Simulation summary

low-density amorphous InGaZnO4 (5.24 g/cm³), O atom (bonded to 1 In, 1 Ga and 1 Zn; 3.24 Å from the defect) at interstitial H (charge -1; as a hydroxyl; nearest metals Ga at 2.5 Å, In at 2.8 Å, Zn at 3.1 Å, Ga at 3.2 Å and Zn at 5.4 Å) by r2SCAN (remark: not checked against measurements; a learned potential made the glass; it may ionize in a larger cell; metals trap two of the electrons, and in HSE06 such forms are almost never as stable as charge +1; includes a lasting rearrangement of the glass; without the cell's charged background, about 0.2 eV higher per unit of positive charge; with the core hole its sign may differ) -> initial-state O 1s binding-energy shift (relative to its element's mean in the defect-free film) 0.09 eV, initial-state O 1s binding-energy shift (relative to the same atom without the defect) -0.57 eV